formula  space group  case  method  result
SrAgZnGe2  I-4m2  -  AM05  density of states within about 0.2 eV of the Fermi level 0.232 states/eV per atom
YRhPtPd intermetallic  Pmmm  at the lattice parameters of ScRhPtPd  r2SCAN+SOC  density of states within about 0.2 eV of the Fermi level 0.911 states/eV per atom; mean Fermi velocity 3.776 10⁵ m/s
HfNbN (hafnium niobium nitride)  Pmn2<sub>1</sub>  -  SOGGA  density of states within about 0.2 eV of the Fermi level 0.317 states/eV per atom
CaMg<sub>2</sub>Pt<sub>3</sub> intermetallic  P4/mmm  at the lattice parameters of CaMg<sub>2</sub>Au<sub>3</sub>  WC  density of states within about 0.2 eV of the Fermi level 0.414 states/eV per atom
TiAgGa  P4/nmm  -  AM05  density of states within about 0.2 eV of the Fermi level 0.686 states/eV per atom
Ta2NbWRu2  Cmmm  +3% uniaxial deformation along [001], cell otherwise fixed  PBEsol  density of states within about 0.2 eV of the Fermi level 0.687 states/eV per atom; energy relative to the unstrained cell 15.67 meV/atom; uniaxial stress, positive in tension 10.33 GPa
ScGe (scandium germanide)  Cmcm  [001]–[100] shear strain: +1.5%  PBEsol  density of states within about 0.2 eV of the Fermi level 0.502 states/eV per atom; mean Fermi velocity 4.477 10⁵ m/s; energy relative to the unstrained cell 1.431 meV/atom; shear stress 1.654 GPa
TaW<sub>2</sub>Mo intermetallic  Immm  -  HSE06  density of states within about 0.2 eV of the Fermi level 0.317 states/eV per atom; mean Fermi velocity 8.529 10⁵ m/s; shear modulus (Hill average) 130.2 GPa; Young's modulus (Hill average) 339.7 GPa; Poisson's ratio (Hill average) 0.305; longitudinal speed of sound in a polycrystal 5.289 km/s